ScNiF6 (R-3), at 3 GPa
functional: r²SCAN+rVV10
average volume per atom: 11.4 Å3/atom